First-principles data

We ran r2SCAN on Au2PtSr8N (P2/m) and found that its density of states at the Fermi level is 0.49 per eV per atom.
When lutetium hafnate (Lu2Hf2O7) (C2/m) is calculated with r2SCAN shifted to the HSE06 gap, the long-wavelength refractive index is 1.85, the high-frequency dielectric constant ε∞ is 3.42, the refractive index n (λ = 589 nm) is 1.87, the Δn (long-wavelength limit) is 0.031, the Δn(589 nm) is 0.032 and the Abbe number (νd) is 49.